With DFT (LDA), we obtain for Cl(Br) in InSb2O4Br (space group No. 123) (1 in 4) (remark: doubtful: it includes the strain energy of another functional's geometry) a ΔE_sub of -0.21 eV.